DFT results

compound & space group & method & compression modulus [GPa] \\
\hline
magnesium cadmium zinc oxide MgCdZn$_2$O$_4$ & Amm2 & DFT-PBEsol & 114 \\